[r²SCAN+U+rVV10] nickel(II) hexafluoroantimonate [No. 2], (11-1) face, 2 F termination above 4 F: magnetization integrated within the sphere around each topmost Ni atom = 1.74 Bohr magnetons
[r²SCAN] CuMnFeS4 [No. 91], (110) face, Cu termination above Mn2Fe2S8: magnetization integrated within the sphere around each topmost Fe atom = 3.09 Bohr magnetons, magnetization integrated within the sphere around each topmost Mn atom = 3.52 Bohr magnetons
[r²SCAN+rVV10] Cs3Nb2Cl9 [No. 194], (10-11) face, Cl termination above Cs: magnetization integrated within the sphere around each topmost Nb atom = 0.49 Bohr magnetons
[r²SCAN] Ag2FeGeSe4 [No. 31], (110) face, Fe termination above Se: magnetization integrated within the sphere around each topmost Fe atom = 3.32 Bohr magnetons